crystal; functional; remark; thermochemical onset at 0 K [eV]
gas-phase electron-impact dissociative ionization Cu(CO)3 + e⁻ → CO⁺ + Cu(CO)2 + 2e⁻; CCSD(T)//ωB97X-D3(BJ); not checked against measurements; 14.88
gas-phase electron-impact dissociative ionization Ge(NH2)4 + e⁻ → NH2⁺ + Ge(NH2)3 + 2e⁻; PBE0-D3(BJ)//ωB97X-D3(BJ); not checked against measurements; 14.70
gas-phase ion-pair dissociation e⁻ + NbO2(OH) → NbO(OH)⁺ + O⁻ + e⁻; B2GP-PLYP-D3(BJ)//ωB97X-D3(BJ); not checked against measurements; 12.77
gas-phase ion-pair formation e⁻ + Ti(NH2)2(NMe2) → Ti(NH2)2⁺ + NMe2⁻ + e⁻; r²SCAN-D4//ωB97X-D3(BJ); not checked against measurements; 9.47
dissociative (e,2e) reaction of gas-phase BO leading to O⁺ and atomic B; CCSD(T)//ωB97X-D3(BJ); not checked against measurements; 21.70
gas-phase dissociative electron attachment e⁻ + HfCl(OMe)2 → Hf(OMe)2 + Cl⁻; ωB97M-V//ωB97X-D3(BJ); not checked against measurements; 1.43
the gas-phase dissociative ionization e⁻ + W(CO)3(NH3) → W(CO)2(NH3) + CO⁺ + 2 e⁻; B2GP-PLYP-D3(BJ)//ωB97X-D3(BJ); not checked against measurements; 17.19
the gas-phase dissociative ionization e⁻ + GaMe2(nPr) → GaMe(nPr) + CH3⁺ + 2 e⁻; B2GP-PLYP-D3(BJ)//ωB97X-D3(BJ); not checked against measurements; 12.96
the gas-phase ion-pair formation e⁻ + Mo(MeCp)(CO)2 → Mo(CO)2⁺ + MeCp⁻ + e⁻; ωB97M-V//ωB97X-D3(BJ); "not checked against measurements; far from the other functionals"; 9.47
gas-phase ion-pair dissociation e⁻ + FeF2 → FeF⁺ + F⁻ + e⁻; ωB97M-V//ωB97X-D3(BJ); not checked against measurements; 10.55
gas-phase ion-pair formation e⁻ + BMe(NH2)2 → B(NH2)2⁺ + CH3⁻ + e⁻; r²SCAN-D4//ωB97X-D3(BJ); not checked against measurements; 10.19
the gas-phase ion-pair formation e⁻ + SnH2(OMe)2 → SnH(OMe)2⁺ + H⁻ + e⁻; B2GP-PLYP-D3(BJ)//ωB97X-D3(BJ); not checked against measurements; 9.76